AlSb (space group F-43m) doped with Te to 1.1×10²¹ cm⁻³ (6.25% substitution of Sb), ordered neutral dopants, r2SCAN+rVV10 lattice parameters of the pristine host, spin-orbit coupling neglected by LAK on r2SCAN geometries (remark: the same calculation in HSE06 missed its lab check; the sampled k-points may miss some valleys) -> optical effective mass for the same electron doping modelled by a uniform neutralising background instead of dopants 0.414 mₑ, unscreened plasma frequency of the undoped host with the same number of electrons in a jellium background 1.89 eV
α-Ga₂O₃ (R-3c) with 1.56 at.% of the Ga sublattice occupied by Sn (6.5×10^20 cm^-3), without spin-orbit coupling, periodic arrangement of neutral dopant atoms, undoped bulk r2SCAN cell dimensions by DFT-r2SCAN (remark: the same calculation in HSE06 missed its lab check) -> rigid-band electron optical effective mass of the undoped host at equal carrier density 0.374 mₑ, unscreened plasma energy Ep for an equal density of conduction electrons in the frozen band structure of the undoped crystal 1.55 eV
α-Ga2O3 (R-3c) with Hf on 3.12% of the Ga sites (1.3×10²¹ cm⁻³), periodic array of neutral dopants, at the undoped r2SCAN lattice, no spin-orbit coupling by DFT-r2SCAN (remark: the same calculation in HSE06 missed its lab check) -> rigid-band electron optical effective mass of the undoped host at equal carrier density 0.438 mₑ, unscreened plasma energy Ep for an equal density of conduction electrons in the frozen band structure of the undoped crystal 2.02 eV
BP (space group F-43m) doped with C to 2.7×10²¹ cm⁻³ (6.25% substitution of P), without spin-orbit coupling, periodic arrangement of neutral dopant atoms, undoped bulk r2SCAN cell dimensions by HSE06 on r2SCAN geometries (remark: this method missed its lab check) -> optical effective mass m*_opt (undoped host, rigid bands, same hole concentration) 0.442 mₑ, unscreened free-carrier plasma energy from rigid emptying of the undoped host's valence bands to the same hole concentration 2.89 eV